Computed values

interstitial O near the interface of SiO2 on the polar faces of 4H-SiC, 0.7 Å into the amorphous SiO2 from interface 1, the Si face, (0001), of 4H-SiC against SiO2, bonded to 1 C + 1 Si at charge +2, bonded to 1 Si at charge -2 by TASK (remark: one site in one model; the same calculation in HSE06 missed its lab check) => transition level above valence band of 4H-SiC (+2/0) 0.17 eV